First-principles data

When Mn2NiPtSb2 (space group I-42d) is calculated with DFT (r2SCAN), the net magnetization is 1.37 μB/atom. We ran r2SCAN with the RPA's correction on a neutral O monovacancy (V_O) in Ni2FeO4 (space group Fd-3m) and found that its O vacancy formation energy with RPA correction is 2.69 eV. We ran hybrid DFT (HSE06) on CdSnN2 (space group Pmc21) and found that its calculated band gap E_g is 0.50 eV. We ran DFT (r2SCAN) on He at an interstitial site (He_i) in TiP-type HfP (space group P63/mmc) and found that its single-atom helium binding energy in the host is -2.57 eV, its effective volume of one added helium atom is 6.1 Å3 and its ΔM_tot of the cell on adding one He atom is 0.00 μ_B. When N at an interstitial site (N_i) in Y8Si11 (space group Imm2) is calculated with DFT (r2SCAN), the single-atom nitrogen binding energy in the host is 0.79 eV, the effective volume of one added nitrogen atom is 4.4 Å3 and the ΔM_tot of the cell on adding one N atom is 0.00 μ_B. When TlLa2I2 (space group R-3m) is calculated with r2SCAN+rVV10, the net magnetization is 0.00 μB/atom. We ran the study of a defect (r2SCAN+rVV10, along one configuration coordinate) on N replacing O (N_O) in KSO2Br (space group Pmmn) and found that its HR factor of the defect is 18.1 and its room-temperature linewidth of the acceptor emission band is 0.56 eV. When LaZnSbO (space group P4/nmm) is calculated with DFT (r2SCAN), the bulk modulus K is 66 GPa. When CaLaFeO4 (space group I4mm) is calculated with hybrid DFT (HSE06), the calculated band gap E_g is 3.70 eV. We ran r2SCAN+rVV10 on IrSbTe (space group P213) and found that its bulk modulus K is 139 GPa. When CaFe3Ti4O12 (space group Im-3) is calculated with r2SCAN+U, the calculated band gap E_g is 1.55 eV. When LiLa2Se3 (space group P-3m1) is calculated with r2SCAN+rVV10, the elongation of the Wulff shape is 1, the flatness of the Wulff polyhedron is 1.77, the percentage area of the main crystallographic form in the equilibrium habit is 52 %, the mean specific surface energy of the Wulff polyhedron is 0.54 J/m², the formation energy of a 5-nanometer particle is -1.925 eV per atom and the sphericity of the equilibrium crystal shape is 0.83. We ran DFT (r2SCAN) on K2ZnGeO4 (space group Pca21) and found that its cell volume per atom is 15.2 Å^3/atom. We ran r2SCANh on SrIn2As2 (space group P63/mmc) and found that its net magnetization is 0.00 μB/atom. When CdAl4As4Se (space group R3m) (element: Al) is calculated with r2SCAN, with a core hole, the mean E_B(Al 2p3/2) with the core hole included is 72.72 eV and the span of 2p3/2 XPS binding energies over all aluminum sites is 0.54 eV. We ran optB86b-vdW on InI (space group Cmcm) and found that its ρ is 5.50 g/cm³ and its decomposition energy ΔE_d (compound minus competing phases) is -91 meV/atom. Experimentally, InI (Cmcm) has a density of 5.32 g/cm³.